| Formula | Space group | Theory | Layer thickness between outermost nuclei [Å] | Layer strain when freed [%] | Layer spacing in the crystal [Å] | Shortest contact between layers [Å] |
|---|---|---|---|---|---|---|
| Ba8Pd3Au | R-3m | r²SCAN+rVV10 | 3.37 | 0.2 | 7.26 | 4.62 |